Simulation summary

DFT-HSE06 gives a thin film exposing the (11-20) face of Mn2ZnC (approximately 8 Å thick, indexed in the ordered unit cell, with Cu on the outermost Mn sites) a computed band gap of 0.00 eV.

B1WC predicts that Ge11Si (C2) (remark: doubtful: the step to a band edge, which was taken from another method's bands, may not hold here) has a computed widest gap near the Fermi level of 0.921 eV and a computed gap between filled and empty levels of 0.921 eV.

MS-PBEl predicts that a neutral Si vacancy in W2Si (I4/mcm) (in the silicon-rich limit, using a cell of 24 atoms) (remark: doubtful: it includes the strain energy of another functional's geometry) has a defect formation energy of 2.05 eV.

DFT-r2SCAN predicts that Hf substituting for Sc (site 2 of 3) in Sc5Si6 (P2/m) (1 in 20) has a substitution energy of 0.14 eV.